Computed values

transition-state theory on optB88-vdW//r2SCAN+rVV10 run on OH-terminated amorphous HfO2 (6.7 OH nm⁻²), reaction HfCl4 → HfCl3* + Cl* at a full inhibitor layer of FC6H4NH2 (bound by FC6H4NH2 + OH* → C6H5NF* + H2O; 3.3 per nm²), less one molecule per cell,, lateral cell area 1.19 nm², under 10 Pa of gas (remark: not checked against measurements; one patch of a glass that a learned potential made; with estimated vibrations) finished: log10[k(250 °C)/s⁻¹] for the adsorbed precursor state reacting = 0.4